DFT results

SnC3 (P-4m2, no. 115)
functional: GW (G0W0 from PBE)
calculated VBM–CBM gap: 0.72 eV

CsPbClI2 (Pmmm)
functional: PET-OMAD-S (machine-learned potential)
minimum optical phonon frequency ω_min at the Γ point (imaginary modes negative): -39.79 cm^-1